r²SCAN run on CaYAlHfO6 (P-1), (112) surface finished: surface energy = 1.51 J/m²
r²SCAN run on scheelite-type SrMoO4 (I41/a), (101) surface finished: surface energy = 0.65 J/m²
r²SCAN+rVV10 run on Nb5Ge3C (P63/mcm), (11-22) surface finished: surface energy = 2.30 J/m²
r²SCAN run on GaHf2NTe2(0001) surface (P-3m1) finished: surface energy = 0.15 J/m²